Simulation summary

r2SCAN+rVV10 predicts that the reaction Ru(tmm)(CO)3 → C7H5O3Ru* + H* (by C-H scission; Ru(tmm)(CO)3 = tricarbonyl(trimethylenemethane)ruthenium) at a full inhibitor layer of ethanol (bound by EtOH + OH* → C2H5O* + H2O; 5.7 per nm²) on wurtzite CoO(0001) with 5.7 bridging OH per nm² (a model of native cobalt oxide) (1.40 nm² surface unit cell) (remark: not checked against measurements; the inhibitors move aside, over an unknown barrier) has an adsorbed-product state energy with respect to the isolated reactants of 2.44 eV. ωB97M-V//r2SCAN+rVV10 gives H2 adsorbed on amorphous HfO2 with adsorbed O-Ru(EtCp)* (OH density 6.7 per nm²) from the reaction of Ru(EtCp)(NC4H4) with O-H* that releases pyrrole (C4H4NH) (1.19 nm² surface unit cell) (remark: not checked against measurements; one patch of a glass that a learned potential made) a non-dissociative adsorption energy (negative if bound) of -0.14 eV. transition-state theory on r2SCAN+rVV10 gives the reaction RuO4 → RuO3* + O* at a full inhibitor layer of 1-octanethiol (bound by OctSH → C8H17S* + ½ H2; 5.7 per nm²) on Ru(0001) (clean surface) (1.57 nm² supercell, gas pressure 10 Pa) (remark: not checked against measurements; from a constrained structure, not a true saddle; the adsorbed precursor is ionized, so this holds only at about one per cell; the inhibitors move aside, over an unknown barrier; the rate leaves out the wait in a deeper state, so may be far too fast; the top may be a constrained point on the way into the layer; with estimated vibrations) an Arrhenius activation energy of the reaction from the adsorbed state at 250 °C of 0.64 eV, a log10 of the first-order pre-exponential factor for reaction of the adsorbed species in s⁻¹ at 250 °C of 12.1 and a log k (base 10, k in s⁻¹) for the surface reaction from the adsorbed state at 250 °C of 5.9. transition-state theory on HSE06-D3(BJ)//r2SCAN+rVV10 gives the reaction MoCl5 → MoCl4* + Cl* (opening one of the surface's Si-Si bonds) on H/Si(110) (1 H on each first-layer Si) (1.25 nm² supercell, gas pressure 10 Pa) (remark: r2SCAN+rVV10 missed its lab check on sticking probabilities; a higher saddle may lie on the way; a spin crossing wasn't calculated; its electronic state is in doubt; other bonds change too; with estimated vibrations) a log k (base 10, k in s⁻¹) for the surface reaction from the adsorbed state at 250 °C of 1.3. transition-state theory on optB88-vdW//r2SCAN+rVV10 gives the reaction Ru(EtCp)2 → C14H17Ru* + H* (by C-H scission, on the surface's metal atoms; Ru(EtCp)2 = bis(ethylcyclopentadienyl)ruthenium) at a full inhibitor layer of aniline (bound by aniline → C6H6N* + ½ H2; 3.9 per nm²) on Mo(110), with half a layer of O in threefold hollows (2×1) (1.82 nm² cell, gas at 10 Pa) (remark: not checked against measurements; with estimated vibrations) an Arrhenius activation energy of the reaction from the adsorbed state at 250 °C of 3.19 eV, a log k (base 10, k in s⁻¹) for the surface reaction from the adsorbed state at 250 °C of -17.2, a log10(k_−1/s⁻¹) for the reverse step at 250 °C of 9.2 and a log10 of the reactive uptake coefficient at 250 °C of -28.2. rev-vdW-DF2//r2SCAN+rVV10 predicts that the reaction Mo(PhEt)2 → Mo(PhEt)* + PhEt (Mo(PhEt)2 = bis(ethylbenzene)molybdenum) on amorphous InGaZnO4 surface with an OH density of 6.9 nm⁻² (1.16 nm² surface unit cell) (remark: r2SCAN+rVV10 missed its lab check on barriers; a lower path may exist; crowded by its periodic images; one patch of a glass that a learned potential made; the slab has a lower form) has a transition-state energy referenced to the reactants at infinite separation of 0.27 eV. transition-state theory on r2SCAN+rVV10 gives the reaction [C6H6N]* + HfCp2Me2 → Me* + [C6H6N]Hf(C5H5)2Me (HfCp2Me2 = bis(cyclopentadienyl)dimethylhafnium) at a full inhibitor layer of aniline (bound by aniline → C6H6N* + ½ H2; 5.4 per nm²), less one molecule per cell, on Cu(111) (clean surface) (1.48 nm² supercell, gas pressure 10 Pa) (remark: not checked against measurements; a surface atom is drawn up, over an unknown barrier; with estimated vibrations) an Arrhenius-form activation energy for release of the gaseous product from the surface at 250 °C of 1.17 eV, a log10 of the pre-exponential factor for product desorption in s⁻¹ at 250 °C of 18.9 and a log10[k_des(product) (s⁻¹)] at 250 °C of 7.6. transition-state theory on optB88-vdW//r2SCAN+rVV10 predicts that MoO2Br2 adsorbed on W(110) (clean surface) (1.13 nm² surface unit cell) (remark: not checked against measurements; a lower, reacted state exists) has an Arrhenius activation energy of molecular desorption at 250 °C of 4.85 eV, a lg(k_des/s⁻¹), molecular desorption, T = 150 °C of -39.4, a lg(k_des/s⁻¹), molecular desorption, T = 250 °C of -28.3, a lg(k_des/s⁻¹), molecular desorption, T = 350 °C of -20.8 and a lg(k_des/s⁻¹), molecular desorption, T = 450 °C of -15.5.